the Σ67 (337)[1-10] symmetric tilt grain boundary in diamond-cubic Ge was studied in DFT (PBEsol) (remark: not checked against measurements; a lower structure may exist; may depend on the cell's size), where its work of separation equals 1.53 J/m2.
a regular In–O bond near the a-SiO₂/a-InGaZnO₄ interface (model 2) (0.2 Å into the amorphous SiO2 from interface 2, total charge 0, reaction: In-O + H2 → In-H + H-O) was studied in HISS (remark: one path at one site in one model; may include a change elsewhere in the stack; not checked against measurements), where its forward reaction barrier equals 1.39 eV, its energy of the transition state relative to the final state equals 0.34 eV and its reaction energy equals 1.05 eV.
Within transition-state theory on rev-vdW-DF2//r²SCAN+rVV10 (no better than guessing on published processes), the initial uptake of MoO2Cl2 after the inhibitor butanal (100 Pa; a full layer wherever it stays) on bare Mo(110) versus amorphous HfO2 with 6.7 OH per nm² (precursor at 10 Pa) (remark: this method missed its lab check on sticking probabilities; first steps on ideal surfaces, not a film's selectivity; one patch of a glass that a learned potential made; the limits are for a further step that takes 1 s or no time; this approach missed its lab check on selectivity; uptake on HfO2 is rough; uptake on Mo(110) is rough) is found to have a lower limit of log_10[R_uptake(Mo(110))/R_uptake(HfO₂)] at 550 °C of -11.5 and an upper limit of log10 of the uptake rate on Mo(110) over that on HfO₂ at 550 °C of -9.9.
The reaction Ga* + F* + HCl(g) → GaCl* + HF(g) at a top Ga atom (originally bonded to 5 F) on a-GaF₃ (1.39 nm² cell) was studied in ωB97M-V//r²SCAN+rVV10 (remark: not checked against measurements; one site of one small amorphous model), where its reaction energy for uptake of the ligand equals -0.40 eV.
F_O in amorphous In-Ga-Zn-O (In:Ga:Zn = 2:1:1) (at an O site originally bonded to Ga at 1.87 Å, In at 2.10 Å, In at 2.25 Å) was studied in HISS (remark: a learned potential made the glass; not checked against measurements; one site in one model), where its (+1/-1) level's depth below the conduction band minimum equals -0.79 eV.
a freestanding (010)-oriented ZrO₂ thin film 6 cation layers thick, cut from the ferroelectric orthorhombic Pca2_1 phase (polar axis c, with 2 × (O replaced by 2 F) on each face per 27 Å² cell) was studied in one-shot HSE06 on r²SCAN+rVV10 orbitals and geometries (remark: this method missed its lab check; it may have no barrier to the lower form; only metastable; the k-mesh can miss a band edge), where its ionization energy (IE) from the bulk VBM to the higher of the two faces' vacuum levels equals 10.49 eV and its bulk-based ionization potential (IP) of the surface with lower E_vac equals 8.68 eV.
C at the Cu position in cuprite (Cu₂O) was studied in hybrid DFT (HSE06) (remark: a further charge may be stable), where its highest stable charge q equals 1 e and its minimum stable charge state equals 0.00 e.
A Ga atom (with a share of the trapped electrons; neighbours O at 1.84, 1.90 and 1.90 Å; nearest metal Ga at 2.34 Å; 2.94 Å from the defect) at interstitial H (charge -1; as a hydroxyl; nearest metals Ga at 2.4 Å, Zn at 2.5 Å, Zn at 2.6 Å, Zn at 2.7 Å and Ga at 2.9 Å) in amorphous In-Ga-Zn oxide (In:Ga:Zn = 1:3:6) was studied in LAK ΔSCF on r²SCAN geometries (remark: not checked against measurements; a learned potential made the glass; metals trap two of the electrons, and in HSE06 such forms are almost never as stable as charge +1; includes a lasting rearrangement of the glass; without the cell's charged background, about 0.2 eV higher per unit of positive charge), where its Ga 2p core-level binding energy shift relative to the Ga average in the defect-free film equals -0.35 eV.
Within r²SCAN-D4//ωB97X-D3(BJ), gaseous HfCl3(OMe) (name: trichloro(methoxo)hafnium) (remark: not checked against measurements) is found to have an IE_v of 10.47 eV, an adiabatic IP of 10.33 eV, an EA_ad of 0.62 eV and an anion VDE of 2.12 eV.
the aqueous oxidation of the Si-C bond of Si(OH)3-CH2SiH3 (a cluster model of SiC or SiCO) by H2O2 (3 further explicit waters, etchant at 1 mol/L, multistep oxidation) was studied in ωB97M-V/SMD//B3LYP-D4 (remark: this method missed its lab check), where its electronic energy of the entrance-channel complex relative to the separated-reactant asymptote equals -43.2 kJ mol⁻¹, its electronic energy of the first saddle point (Si–O bond making with 2 H transfers) relative to the separated-reactant asymptote equals 37.6 kJ mol⁻¹, its electronic energy of INT (adduct) relative to infinitely separated reactants equals 28.1 kJ mol⁻¹, its electronic energy of the second transition state relative to the separated reactants (C-O forms, Si-C breaks, O-O breaks and H transfer) equals 106.9 kJ/mol and its ΔE_elec of the product complex vs. separated reactants equals -356.9 kJ mol⁻¹.
Within DFT (r2SCAN), a Ga atom (with a share of the trapped electrons; neighbours O at 1.88, 1.92 and 2.00 Å; nearest metal In at 2.82 Å; 1.39 Å from the defect) at an O vacancy (charge 0; the missing O was bonded to 1 In, 1 Ga and 1 Zn; nearest metals Ga at 1.4 Å, In at 1.8 Å, Zn at 2.5 Å, In at 3.5 Å and In at 3.5 Å) in non-crystalline In–Ga–Zn oxide with [In]:[Ga]:[Zn] = 1:1:4 (remark: a learned potential made the glass) is found to have a number of s electrons gained within the atom's sphere on introducing the defect of 0.11.
single In atom on freestanding 1H-TaS₂ monolayer with an S divacancy formed by removing the top and bottom S atoms of one column (where it lands, in a periodic sheet of 46 atoms) was studied in rev-vdW-DF2, where its adatom-side work function equals 5.59 eV.
the reaction chain-C6* → CCCCC* + C* on Al/Ir-terminated IrAl(110) (chain-C6: a chain of bare carbon atoms) was studied in harmonic transition-state theory on optB88-vdW//rev-vdW-DF2 (remark: the same calculation in rev-vdW-DF2 missed its lab check on barriers), where its log10 k_fwd (s⁻¹) at 200 °C equals -7.8, its log10 k_fwd (s⁻¹) at 300 °C equals -4.2, its log10 k_fwd (s⁻¹) at 400 °C equals -1.7 and its 300 °C reverse rate constant per site at unit coverages, log10(k/s⁻¹) equals 2.2.
Within CCSD(T)//ωB97X-D3(BJ), the gas-phase dissociative electron attachment e⁻ + YMeCl2 → YMeCl⁻ + Cl (remark: not checked against measurements) is found to have an E_th (thermochemical, 0 K) of 3.98 eV.
Within DFT (r2SCAN), indium solute at the Σ11[11̄0](113) symmetrical tilt grain boundary in face-centered cubic copper (substituting on the most open Cu site, one solute atom per 0.85 nm²) (remark: this method missed its lab check) is found to have a segregation energy relative to a substitutional site in bulk Cu (negative = favorable segregation) of -0.38 eV.
Within DFT (r2SCAN), the Al-N pair (Al_Ga–Nᵢ) in hexagonal GaN (charge -1, C1 symmetry, local vibrational mode: the 6th highest of 8, in a phonon gap) is found to have a fraction of the mode's kinetic energy on one N atom 1.49 Å from the defect N atom of 0.29, a proportion of the vibrational mode's kinetic energy localised on the nitrogen of the defect of 0.28, a proportion of the vibrational mode's kinetic energy localised on the aluminum of the defect of 0.15, a fractional contribution to the mode kinetic energy from a Ga neighbour 1.81 Å away from the N of the defect of 0.05, a squared amplitude of the normalised mass-weighted eigenvector on one N atom at a distance of 1.93 Å from the defect Al of 0.02 and a polar angle θ of the displacement relative to c (defect N) of 6 °.
Within LAK on r²SCAN geometries, an O atom (bonded to 1 In and 3 Zn; 3.94 Å from the defect) at an O vacancy (charge +2; the missing O was bonded to 3 In and 2 Zn; nearest metals Zn at 2.2 Å, In at 2.4 Å, In at 2.4 Å, Zn at 2.4 Å and In at 2.6 Å) in amorphous ternary oxide containing indium and zinc in a mole ratio of 1 to 2 (remark: such values missed their lab check; a learned potential made the glass) is found to have a ¹⁷O C_Q of 1.97 MHz.
the water-solvated [Co(NO₃)₂(H₂O)₃] complex (distorted pentagonal bipyramidal, quartet, ligand bound by 4 O; ligand, in any protonation state: nitrate) was studied in B3LYP-D4/C-PCM with no outer waters, where its d_min(Co–O_ligand) equals 2.212 angstrom, its longest bond length from Co to the ligand's O equals 2.271 Å, its min. Co–water bond length equals 2.122 angstrom and its maximum Co–O(water) bond length equals 2.134 angstrom.
An O atom (bonded to 3 In and 1 Zn; 3.32 Å from the defect) at interstitial H (charge -1; as H on metal; nearest metals In at 1.7 Å, Zn at 2.7 Å, In at 2.7 Å, Zn at 3.9 Å and Ga at 3.9 Å) in amorphous InGaZnO₄ with a low mass density of 5.53 g cm⁻³ was studied in DFT (r2SCAN) (remark: such values missed their lab check; a learned potential made the glass; usually not the lowest form at this charge; includes a lasting rearrangement of the glass), where its ¹⁷O C_Q equals 1.65 MHz and its quadrupole asymmetry parameter η equals 0.28.
Within PBE0-D3(BJ)//ωB97X-D3(BJ), gaseous Co(OMe) (name: methoxocobalt) (remark: not checked against measurements) is found to have an anion VDE of 1.31 eV.
a-ZrO₂/a-Al₂O₃ interface with a nearby oxygen vacancy (0.1 Å into the amorphous Al2O3 from interface 1, at a site bonded to 1 Al + 2 Zr) was studied in DFT (r2SCAN) (remark: one site in one model; the glass itself may hold the carrier; the defect moves or rebonds away from this site; a lower structure may be missing; the same calculation in HSE06 missed its lab check), where its thermodynamic charge-state transition energy (+2/+1) measured from the valence band top of amorphous ZrO₂ equals 3.65 eV.
CH₃N(C)CH₂CH₂N(C)CH₃(a) → CH₃N(C)CH₂CH₂N(C)CH₂(a) + H(a) on CoAl(110)-Al/Co was studied in rev-vdW-DF2 (remark: not checked against measurements), where its reaction energy for separately adsorbed reactants and products equals 0.36 eV.
Within r²SCAN on r²SCAN+rVV10 geometries, a C atom (in C5O5W; bonded to O and W, and to 3 W of the surface; one of 2 alike) of the adsorbed product of the step W(CO)6 → W(CO)5* + CO* on pristine W(110) (coverage 0.88 per nm²) (remark: the product may have lower forms) is found to have a Bader charge on C in the ground state of -0.38 e, a Bader charge on C in the core-hole state, including the charge of the hole of -0.84 e, an adsorbate Bader electron gain in the core-hole state (overstates charge transfer) of 1.05 and a spread of the C 1s initial-state shifts across like atoms (highest minus lowest) of 0.31 eV.
Hydrogen displaced off-center from the silicon lattice site in cubic RuSi (Pm3̄m) was studied in r²SCAN + defect scattering theory (remark: not checked against measurements; may not be converged with the cell's size), where its dilute-limit defect resistivity per at.% equals 7.05 μΩ cm per at.%.